Calculated properties

DFT-PBE predicts that VMn6Sn6 (P6/mmm) has a volume per atom of 17 Å^3/atom.
DFT-PBEsol predicts that FeZnO$_{2}$ (#187) (remark: not the ground state) has a calculated bandgap energy of 0.0 eV.
DFT-PBE predicts that HfZr5Ti4Si6 (Amm2) (+2% biaxial strain in the (001) plane) has a volume per atom of 18 Å^3/atom.
DFT-PBEsol predicts that Pb$_{2}$SnSe$_{3}$ (#139) (under an applied pressure of 4 GPa) has a volume per atom of 26 Å^3/atom.